Calculated properties

hexagonal CuSrO (space group P-6m2, No. 187) / DFT-r2SCAN / magnetic moment per atom 0.0 μB/atom
trigonal GaRhYSb3 (space group P3m1, No. 156) / r2SCAN+rVV10 / magnetic moment per atom 0.0 μB/atom
Zr2TiBe3Si3 (space group P63/mcm) / DFT-r2SCAN / magnetic moment per atom 0.0 μB/atom
rhombohedral Ir3Mn (space group R-3m, No. 166) / DFT-r2SCAN / magnetic moment per atom 0.0 μB/atom
monoclinic WTi3O8 (space group C2/m, No. 12) / r2SCAN+rVV10 / magnetic moment per atom 0.0 μB/atom
CaB4 (space group P4/mbm) / DFT-r2SCAN / magnetic moment per atom 0.0 μB/atom
orthorhombic GaY2P3 (space group Pnma, No. 62) / r2SCAN+rVV10 / magnetic moment per atom 0.0 μB/atom
tetragonal Ni9Ge (space group P4/mmm, No. 123) / DFT-r2SCAN (remark: the magnetic order is undecided) / magnetic moment per atom 0.5 μB/atom
orthorhombic NbZrSi2 (space group Pmn2_1, No. 31) / DFT-r2SCAN / magnetic moment per atom 0.0 μB/atom
c-zirconium(IV) nitride / DFT-r2SCAN / magnetic moment per atom 0.0 μB/atom
monoclinic GaMn3Cs3AsF9 (space group P2, No. 3) / DFT-r2SCAN / magnetic moment per atom 0.0 μB/atom
ScGa (space group Cmcm) / revTPSS / magnetic moment per atom 0.0 μB/atom
tetragonal BaLi2Cl4 (space group I422, No. 97) / r2SCAN0 / magnetic moment per atom 0.0 μB/atom
monoclinic FeBiSr2O6 (space group P2_1/c, No. 14) / r2SCAN+U / magnetic moment per atom 0.0 μB/atom
orthorhombic Zr2SrN2S2 (space group Immm, No. 71) / DFT-r2SCAN / magnetic moment per atom 0.0 μB/atom
hexagonal FeRe2B6 (space group P6_3/mmc, No. 194) / DFT-r2SCAN (remark: the magnetic order is undecided) / magnetic moment per atom 0.1 μB/atom